wurtzite aluminium nitride, (V_Al + C_N) complex, spin magnetic moments of 0 and 1 μB in charge states -2 and -3, respectively, metastable in charge state -2
functional: r2SCAN
remark: the pair isn't bound at some charges; this method missed its lab check
(3-/2-) level relative to the valence band maximum: 2.56 eV
(3-/2-) level's depth below the conduction band minimum: 2.35 eV

hydroxylated (-111) surface of monoclinic HfO2 (2.3 terminal OH/nm², 2.3 bridging OH/nm², 2.3 H2O/nm²), Ta atom (in C8H24N4Ta; bonded to 4 N, and to 2 O of the surface) of the adsorbed product of the step O-H* + Ta(NMe2)5 → O-Ta(NMe2)4* + HNMe2, surface concentration Γ = 0.76 nm⁻²
functional: r2SCAN ΔSCF on r2SCAN+rVV10 geometries
remark: its lab check passed, but had no case like this; its calibration, in a metal, may not carry over; the product may have lower forms; less sure for a transition metal in a compound
Ta 4f7/2 BE (vs. E_vac of the adsorbate-free surface, one-point calibration to experiment): 30.20 eV

fluorine transfer from adsorbed MoF3 to the Si-terminated (10-11) surface of hexagonal MoSi2 to form adsorbed MoF2
functional: harmonic transition-state theory on optB88-vdW//rev-vdW-DF2
remark: the same calculation in rev-vdW-DF2 missed its lab check on barriers; the saddle has no imaginary mode on a rigid slab; the path may not begin at the reactant's pose
base-10 logarithm of the per-site reverse rate constant in s⁻¹ at 300 °C and unit coverages: 7.7

anatase (titanium(IV) oxide), Br_i defect, in the most stable geometry along its diffusion pathway
functional: PBEsol
remark: not checked against measurements
V_rel (q = -1, E_F = VBM): 19.2 Å^3
ΔV_rel (q = -1, E_F = E_C): 20.4 Å^3

the gas-phase ligand exchange Ru(Me-amd)2(CO)2 + AlCl3 → Ru(Me-amd)Cl(CO)2 + Al(Me-amd)Cl2, Me-amd: N,N'-dimethylacetamidinate
functional: PBE0-D3(BJ)//ωB97X-D3(BJ) (ωB97X-V for some structures)
remark: not checked against measurements
enthalpy change of the reaction at 298 K: -45.2 kJ/mol

N at the Σ5 (310)[001] symmetric tilt grain boundary in bcc W, interstitial, 3.15 solute atoms per nm²
functional: r2SCAN + Landauer transport
remark: this method missed its lab check on pure metals' clean boundaries; the solute changed the boundary's structure; may not be converged
Δγ_GB (specific resistance change from the clean GB): 0.090 fΩ m²
RA product: 1.22 fΩ m²
mean electron reflection probability: 51.6 %
Landauer conductance per unit area: 0.4212 ×10¹⁵ S/m²

N(CH3)4⁺-assisted Si–Ge cleavage by aqueous OH⁻ in the SiH(GeH3)(OH)-GeH3 model of SiGe, associative reaction path, 1 M etchant as a preformed complex, 3 added explicit waters
functional: LC-ωPBE-D3(BJ)/SMD//B3LYP-D4
remark: this method missed its lab check; the change with temperature is unreliable; ωB97M-V's barriers for Ge and SiGe are far above those from measured etch rates
log10 of the per-bond transition state theory rate in s⁻¹ at 80 °C with 1 M preformed etchant complex: 3.1

perovskite SrTiO3 with 1 Bi for Sr and 1 Na for Sr in 8 formula units, lowest arrangement found, stress-free, space group P1
functional: PBEsol
remark: not checked against measurements; functionals give different space groups
wavenumber of the lowest-lying optic mode at the Brillouin-zone centre (40-atom cell, no LO–TO splitting): 25 cm-1
highest optic-mode wavenumber at the Brillouin-zone centre (cell of 40 atoms, LO–TO splitting omitted): 821 cm-1

α-cristobalite SiO2(101) with 4.9 single silanols per nm², Cl atom (in Cl2HOV; bonded to V; one of 2 alike) of the adsorbed product of the step O-VCl3* + H2O → O-VCl2(OH)* + HCl (earlier: VCl4 binds at O-H and loses Cl as HCl), coverage 0.61 per nm²
functional: PBEsol ΔSCF on r2SCAN+rVV10 geometries
remark: not checked against measurements; the product may have lower forms
Cl 2p3/2 core-electron binding energy shift (ΔCEBE) relative to Cl bound to H in an isolated HCl molecule: -2.76 eV

reaction Al(acac)I* → Al(acac)* + I* on Al-terminated Ni2Al3(10-11), acac: acetylacetonate
functional: optB88-vdW//rev-vdW-DF2
remark: this method puts whole depositions too far uphill
reaction energy E_rxn, non-interacting separate adsorbates: 0.10 eV

regular O atom near the interface of SiO2 on 4H-SiC(1-100), 1.2 Å into the amorphous SiO2 from interface 2, total charge +1, reaction: H in a bond of the channel → H on the interface's O
functional: HISS
remark: one path at one site in one model; the bonds that change differ from those named; not checked against measurements
E_a,fwd: 0.95 eV
activation energy for the reverse reaction, E_a,r: 2.15 eV
ΔE_rxn: -1.20 eV

bare Ru(0001), O atom (bonded to C, and to Ru of the surface; one of 2 alike) of intact adsorbed Co(CO)3(NO), coverage 0.99 per nm²
functional: r2SCAN on r2SCAN+rVV10 geometries
remark: partly dissociated, with a bond stretched by over 18%
net Bader charge of the oxygen atom in the ground state: -1.13 e
q_Bader(O) with the core hole (hole charge included): -0.76 e
Bader electron gain ΔN of the adsorbate in response to core ionization (overestimates the transferred charge): 0.86